Ga2MgPdLa (space group F222, #22) by PBEsol (remark: doubtful: it relaxed to a cell whose proportions differ from the given one's by over 8%) -> density of states within about 0.2 eV of the Fermi level 0.859 states/eV per atom, elastic constant C11 60.22 GPa, elastic constant C12 101.8 GPa, elastic constant C13 78.11 GPa, elastic constant C33 104.5 GPa, elastic constant C44 42.35 GPa